Compound; Method; Minimum adatom–S distance at the TS of the lowest-barrier hop [Å]; Height above the topmost atom of the clean surface at the saddle point of the lowest-barrier hop [Å]; q_Bader at the saddle point of the easiest hop [e]; Unsigned Hirshfeld spin moment of the adatom in the transition state for the easiest hop [Bohr magnetons]
single Pt adatom on monolayer MoS₂ under 1.5% of biaxial tension; r2SCAN+rVV10; 2.24; 1.38; 0.12; 0.00